Computed values

| formula | space group | method | result |
|---|---|---|---|
| trigonal Ag2CaTe2 | P-3m1, No. 164 | r2SCAN+rVV10 | incompressibility 49 GPa |
| Ti3TlC | Pm-3m | r²SCAN | magnetic moment 0.00 μ_B/atom |